Calculated properties

| crystal | symmetry | theory | remark | energy relative to the C222 order [meV/atom] |
|---|---|---|---|---|
| AlGa2P3 | I-4m2, No. 119 | r²SCAN | doubtful: it includes the strain energy of another functional's geometry | -0.444 |